Calculated properties

| Compound | Space group | Method | Bulk modulus B$_{0}$ [GPa] |
|---|---|---|---|
| As1 Mg1 Ru1 | P$\bar{6}$2m | PBEsol | 145 |